Calculated properties

formula & space group & case & functional & remark & result \\
\hline
Pb$_{7}$SiC$_{8}$ & #156 & - & rev-vdW-DF2 & - & density of electronic states g(E) within roughly 0.4 eV on either side of the Fermi level 0.217 states/eV per atom \\
Hf$_{4}$CN$_{3}$ & #12 & C2/m configuration, 46% heteroatomic pairs & SCAN & - & density of electronic states g(E) within roughly 0.4 eV on either side of the Fermi level 0.237 states/eV per atom \\
SbGa$_{5}$P$_{3}$As$_{3}$ & #156 & at a pressure of 4.5 GPa & PBE & - & density of electronic states g(E) within roughly 0.4 eV on either side of the Fermi level 0.246 states/eV per atom \\
MoReO$_{5}$ & #9 & - & PBE & doubtful: the average over energy may be far from the value at the Fermi level itself, and can even change the other way & density of electronic states g(E) within roughly 0.4 eV on either side of the Fermi level 0.364 states/eV per atom \\
ZrNi6Ge3Si3 & P-6m2 & - & PBEsol & - & density of electronic states g(E) within roughly 0.4 eV on either side of the Fermi level 0.593 states/eV per atom \\
BaHfNi4Al6 & P6/mmm & -2% uniaxial strain along [1-100] & PBEsol & - & density of electronic states g(E) within roughly 0.4 eV on either side of the Fermi level 0.568 states/eV per atom; strain energy 1.977 meV/atom; uniaxial stress (tension positive) -2.537 GPa \\
Ge$_{2}$SbInTe$_{5}$ & #156 & - & rVV10 & - & density of electronic states g(E) within roughly 0.4 eV on either side of the Fermi level 0.282 states/eV per atom \\
VWNb$_{2}$O$_{8}$ & #35 & (001) biaxial strain, ε$_{∥}$ = -4.5%, ε$_{⊥}$ = 0 & LAK & - & density of electronic states g(E) within roughly 0.4 eV on either side of the Fermi level 0.234 states/eV per atom; electron spin polarization in an energy window around E$_{F}$ 40.71 %; largest local spin magnetic moment μ$_{spin}$ 1.935 Bohr magnetons \\
W$_{2}$Ta$_{2}$Se$_{7}$Te & #1 & uniaxial strain ε = +2.4% along [001] & rev-vdW-DF2 & doubtful & density of electronic states g(E) within roughly 0.4 eV on either side of the Fermi level 0.478 states/eV per atom \\
NiCo$_{2}$TiSi$_{2}$ & #26 & +3% strain along the [100] axis, no transverse cell relaxation & PBEsol & - & density of electronic states g(E) within roughly 0.4 eV on either side of the Fermi level 0.729 states/eV per atom; uniaxial stress (tension positive) 8.210 GPa \\
ReMo$_{3}$S$_{4}$Te$_{4}$ & #6 & +2.4% isotropic strain within the (001) plane & rev-vdW-DF2 & - & density of electronic states g(E) within roughly 0.4 eV on either side of the Fermi level 0.406 states/eV per atom; strain energy 13.80 meV/atom; average in-plane stress (tensile positive) 4.174 GPa \\
NbTaZrN$_{3}$ & #38 & - & PBE & - & density of electronic states g(E) within roughly 0.4 eV on either side of the Fermi level 0.323 states/eV per atom \\
Ta3AlC2 & P63/mmc & - & PBEsol & - & density of electronic states g(E) within roughly 0.4 eV on either side of the Fermi level 0.197 states/eV per atom \\
TaTiC$_{2}$ & #10 & uniaxial strain ε = +0.75% along [001] & PBE & - & density of electronic states g(E) within roughly 0.4 eV on either side of the Fermi level 0.293 states/eV per atom \\
silver aluminum telluride & #6 & uniaxial strain ε = -1.5% along [100] & LDA & doubtful: the average over energy may be far from the value at the Fermi level itself, and can even change the other way & density of electronic states g(E) within roughly 0.4 eV on either side of the Fermi level 0.455 states/eV per atom \\
CrO$_{12}$TeW$_{2}$ & Pmmm & keeping the W$_{2}$TeMoO$_{12}$ lattice & PBEsol & doubtful & density of electronic states g(E) within roughly 0.4 eV on either side of the Fermi level 0.284 states/eV per atom \\
Al$_{2}$B$_{4}$N$_{5}$P & #8 & at a pressure of 1.5 GPa & PBEsol & - & density of electronic states g(E) within roughly 0.4 eV on either side of the Fermi level 0.089 states/eV per atom \\
V$_{3}$Ta$_{3}$B$_{8}$ & #8 & - & r2SCAN & - & density of electronic states g(E) within roughly 0.4 eV on either side of the Fermi level 0.327 states/eV per atom \\
Pt$_{2}$Co$_{3}$Fe & #156 & - & PBEsol & doubtful & density of electronic states g(E) within roughly 0.4 eV on either side of the Fermi level 1.033 states/eV per atom; electron spin polarization in an energy window around E$_{F}$ -41.54 % \\
Y2CoSn8 & P4/mmm & - & r²SCAN+rVV10 & - & density of electronic states g(E) within roughly 0.4 eV on either side of the Fermi level 0.480 states/eV per atom \\
NbMnS$_{4}$ & #38 & +0.8% isotropic strain within the (100) plane & PBE & - & density of electronic states g(E) within roughly 0.4 eV on either side of the Fermi level 0.437 states/eV per atom; largest local spin magnetic moment μ$_{spin}$ 2.853 Bohr magnetons \\
Fe3Au3O8 & R32 & -1% biaxial strain in the (0001) plane & PBEsol & - & density of electronic states g(E) within roughly 0.4 eV on either side of the Fermi level 0.591 states/eV per atom; electron spin polarization in an energy window around E$_{F}$ -56.40 %; largest local spin magnetic moment μ$_{spin}$ 2.418 Bohr magnetons \\
AgCo$_{6}$W$_{3}$Nb$_{3}$ & #8 & shear strain of +4.5% between the [010] and [001] directions & r2SCAN & - & density of electronic states g(E) within roughly 0.4 eV on either side of the Fermi level 1.014 states/eV per atom; strain energy 8.398 meV/atom; shear stress 4.402 GPa \\
Mo$_{2}$WTaN$_{4}$ & #156 & +1% strain along the [0001] axis, no transverse cell relaxation & PBEsol & - & density of electronic states g(E) within roughly 0.4 eV on either side of the Fermi level 0.417 states/eV per atom; strain energy 2.524 meV/atom; uniaxial stress (tension positive) 8.228 GPa \\